Computed values

PBE0-D3(BJ) gives the gas-phase reaction Ge(triaz)2 → Ge(triaz) + triaz (triaz: 1,3-diisopropyltriazenido) a shortest Ge-N distance to the leaving ligand in the reactant of 1.970 Å, a longest Ge-N distance to the leaving ligand in the reactant of 2.272 Å, a total Wiberg-Mayer bond order to the leaving ligand of 1.07, a Bader charge on the leaving ligand in the reactant of -0.60 e and an electronic dissociation energy to unrelaxed fragments of 338 kJ/mol.

PBE0-D3(BJ) predicts that the gas-phase reaction GeMe3(iPr-amd) → GeMe3 + iPr-amd (iPr-amd: N,N'-diisopropylacetamidinato) has a shortest Ge-N distance to the leaving ligand in the reactant of 1.900 Å, a longest Ge-N distance to the leaving ligand in the reactant of 2.714 Å, a total Wiberg-Mayer bond order to the leaving ligand of 0.81, a relaxed force constant of the bond that breaks of 255 N/m, a Bader charge on the leaving ligand in the reactant of -0.59 e and an electronic dissociation energy to unrelaxed fragments of 366 kJ/mol.